amorphous InGaZnO4 (a-InGaZnO4), In atom (neighbours O at 2.11, 2.14, 2.17, 2.20 and 2.26 Å; nearest metal In at 3.22 Å; 4.85 Å from the defect) at an O vacancy (charge +1; the missing O was bonded to 2 In, 1 Ga and 1 Zn; nearest metals Ga at 1.7 Å, In at 2.4 Å, Zn at 2.6 Å, In at 2.8 Å and Zn at 3.2 Å) / HSE06 on r2SCAN geometries (remark: a learned potential made the glass; this form is never the stable one in HSE06) / net s spin on the atom (in its PAW sphere): 0.004 electrons / net p spin on the atom (in its PAW sphere): 0.002 electrons / net d spin on the atom (in its PAW sphere): 0.000 electrons